| Compound | Space group | Case | Functional | Remark | Result |
|---|---|---|---|---|---|
| BaGe$_{5}$ | Imma | - | r2SCAN, from the optical spectrum | - | plasma frequency ω$_{p}$ of the free electrons 4.94 eV |
| Bi$_{5}$Gd$_{3}$Ti | P6$_{3}$/mcm | - | a learned potential, Reuss's bound at 300 K, on a structure that the potential relaxed and DFT didn't | - | MLFF Reuss bound on the bulk modulus at T = 300 K 64.2 GPa |
| Ca$_{2}$S$_{3}$Th | P$\bar{3}$m1 | - | r2SCAN, from the optical spectrum | - | plasma frequency ω$_{p}$ of the free electrons 2.72 eV |
| H$_{3}$Sm | I4/mmm | temperature: 600, doping: 20 | r²SCAN | - | conductivity effective mass at an electron concentration of 10²⁰ cm⁻³ and 600 K 0.24 m_e; n-type N$_{v}$*K* at 600 K and a carrier density of 10²⁰ cm⁻³ 10.1; (S²σ)_max for electron doping along the highest-PF axis (CRTA, τ = 10 fs, T = 600 K) 89.4 μW/(cm K²); conductivity effective mass at a hole concentration of 10²⁰ cm⁻³ and 600 K 0.56 m_e; N$_{v}$*K* for holes (p = 10²⁰ cm⁻³, T = 600 K) 3.2; maximum p-type power factor along the best axis at 600 K (τ = 10 fs) 43.4 μW/(cm K²) |
| K$_{2}$O$_{7}$Zn$_{6}$ | C2/m | - | r²SCAN | - | ΔH$_{f}$ -1.54 eV per atom |
| MoS$_{4}$Ta | P$\bar{6}$m2 | - | r²SCAN | - | D$_{calc}$ 5.68 g/cm³; ΔE vs. competing phases 19 meV atom⁻¹; E$_{coh}$ per atom 5.30 eV per atom; DOS(E$_{F}$) 0.31 per eV per atom |
| BMo$_{2}$O$_{12}$Sb$_{3}$ | C2/c | - | r2SCAN with independent particles and HSE06's gap | - | high-frequency dielectric constant ε$_{∞}$ in the independent-particle approximation 5.22; Abbe number 17.1; polarization anisotropy of the absorption onset 0.08 eV; absorption coefficient at 589 nm 0.00 per μm |
| CuKOsP$_{2}$ | I$\bar{4}$m2 | - | r²SCAN | - | net magnetic moment μ 0.00 μB/atom |
| Li2ZnF4 | C2/m | - | r²SCAN | - | optical dielectric constant 1.99; lowest optical phonon frequency 55 cm⁻¹; highest zone-centre vibrational frequency including the LO shift 667 cm⁻¹; summed width of the hyperbolic frequency windows 393 cm⁻¹; ω$_{min}$ of the polar optical modes 149 cm⁻¹ |
| CHf$_{2}$Te | P6$_{3}$/mmc | - | GGA-PBEsol | - | room-temperature resistivity 13.4 micro-ohm cm |
| BiIrZr | F$\bar{4}$3m | - | r²SCAN | - | calculated direct band gap 0.55 eV |
| Cl$_{2}$GeO | Cmc2$_{1}$ | - | HSE | - | calculated band-gap energy 5.68 eV |
| CuAl2-type CuIn2 | I4/mcm | - | r²SCAN | - | atomic volume 19.5 Å^3/atom |
| AsLaLi$_{3}$Sb | P2/m | gap: G0W0, wavelength: 1064, thickness: 500 | derived from G0W0@r2SCAN | - | calculated G₀W₀ quasiparticle band gap 0.65 eV |
| Ti3HgN | Pm-3m | - | r²SCAN | the magnetic order is undecided | highest magnetic moment on any atom 0.32 μ_B; magnetization 0.23 T; magnitude of the spin polarisation P at the Fermi energy 17 %; lowest energy among non-FM spin configurations, referenced to FM 3 meV per magnetic atom |
| LiNa$_{2}$P | Cmcm | - | r2SCAN+rVV10 | - | calculated band-gap energy 1.28 eV |